Computed values

[r2SCAN+D3(BJ)] trigonal Hf2TaS5Te in P3m1, +1.6% biaxial strain in the (0001) plane, other dimensions held: N(E) within ~0.2 eV of EF = 0.363 states/eV per atom, avg. in-plane stress (+ = tension) = 2.280 GPa
[PBEsol+D3(BJ)] monoclinic C6H2Cl2O4 in P21/c: CBM effective mass = 2.43 mₑ
[HSE] tetragonal CaAg6Sn2 in P4/mmm: N(E) within ~0.2 eV of EF = 0.243 states/eV per atom
[MS-B86bl] hexagonal Mo3VS8 in P-6m2, +1.5% biaxial strain in the (0001) plane, other dimensions held: N(E) within ~0.4 eV of EF = 0.109 states/eV per atom, spin polarization P close to the Fermi level = -43.45 %, largest on-site spin moment = 0.994 μ_B
[DFT-LDA] cubic TaMoNiAl in F-43m: formation energy from the elements = -0.15 eV/atom
[r²SCAN] TaAu2 in Cmmm: volumetric mass density = 18.07 g/cm^3, ⟨dNN⟩ = 2.856 Å, unit cell dimension a = 4.066 Å, unit-cell edge length b = 12.53 Å, unit-cell edge length c = 4.148 Å, mean bond length between the Au site and its 12 nearest neighbours = 2.928 Å
[vdW-DF] tetragonal HfZnBi in I4/mmm, +1.5% shear strain between [110] and [001]: N(E) within ~0.2 eV of EF = 0.454 states/eV per atom
[SevenNet-0 (machine-learned potential)] hexagonal ordered Ta0.5Nb0.5Ir3 in P-6m2, +3% biaxial strain in the (0001) plane: ΔE vs. the undeformed cell = 18.22 meV per atom, avg. in-plane stress (+ = tension) = 6.066 GPa